First-principles data

r²SCAN predicts that tetragonal HfTiAuIn [P4mm, no. 99] has a Fermi-level DOS projected onto Hf 5d orbitals (per eV per Hf atom) of 1.17, a Fermi-level DOS projected onto Ti 3d orbitals (per eV per Ti atom) of 1.09, a Fermi-level DOS projected onto Au 5d orbitals (per eV per Au atom) of 0.13, a Fermi-level DOS projected onto In 5s orbitals (per eV per In atom) of 0.016 and a Fermi-level DOS projected onto In 5p orbitals (per eV per In atom) of 0.17.

r²SCAN predicts that YOF [Pbca] has a m_e* along c of 2.0 m₀, an effective mass of electrons along the crystallographic b axis of 2.1 m₀ and an electron effective mass along the a axis of 2.4 m₀.

r²SCAN gives orthorhombic Ti5Nb2Rh [Fmm2, no. 42] a hyperbolic bandwidth of 0.00 eV and an average interband ε₂ between 800 and 2500 nm of 55.

r²SCAN gives GaSnAsO6 [P-31c] a basal-plane hole effective mass of 12 m₀ and a hole effective mass along c of 2.0 m₀.